Task: estimate the scalar-relativistic ωB97M-V result for the isolated neutral W–Os diatomic system (lowest electronic state found, head-on collision, by centre-of-mass energy) (remark: not checked against measurements).
Answer: minimum approach distance at an energy of 300 eV 0.984 angstrom, minimum approach distance at an energy of 1000 eV 0.761 angstrom and minimum approach distance at an energy of 3000 eV 0.580 angstrom

Q: What does RPBE give for P at the Mo(001)/TiN(001) coincidence interface (one solute atom per 0.79 nm², matched at 8:9 surface cells, rotated by 45°, TiN strained by -0.7% and -0.7%) (remark: the same calculation in r2SCAN missed its lab check; an idealized interface, with no sites tried inside the TiN)?
A: The solute-induced change in the work of separation per solute atom in the Rice-Wang model, solute on the TiN side after fracture (negative = embrittling) is 2.33 eV.

Task: estimate the r2SCAN meta-GGA result for W at an interstitial site (Wᵢ) in 4H-SiC [P6₃mc, #186] (remark: the spin is unsure; a lower state may be missing).
Answer: local magnetic moment on the W atom in charge state +1, within its PAW sphere 0.57 μ_B

Q: What does HSE06-D3(BJ) on r²SCAN+rVV10 geometries give for a 4-layer stack of MoS2 in AbA BcB CbC BcB stacking (sites lettered from the bottom, anions in capitals) (remark: not checked against measurements)?
A: The out-of-plane potential difference (top minus bottom, in vacuum) is -51.1 mV and the vertical 2D polarization (up is positive) is -0.452 pC/m.